bare Mo(110) versus α-cristobalite SiO2(101) with 4.9 single silanols per nm², initial uptake of MoO2Cl2 after the inhibitor (dimethylamino)trimethylsilane (100 Pa; a layer with a one-molecule gap in each cell wherever it stays), P$_{prec}$ = 10 Pa by transition-state theory on r2SCAN+rVV10 (no better than guessing on published processes) (remark: this method missed its lab check on sticking probabilities; first steps on ideal surfaces, not a film's selectivity; this approach missed its lab check on selectivity; uptake on Mo(110) may be too high; uptake on hydroxylated cristobalite may be too high) → log10 of the uptake rate on Mo(110) over that on hydroxylated cristobalite (250 °C) 5.6, log10 of the uptake rate on Mo(110) over that on hydroxylated cristobalite (400 °C) 5.5, log10 of the uptake rate on Mo(110) over that on hydroxylated cristobalite (550 °C) 5.4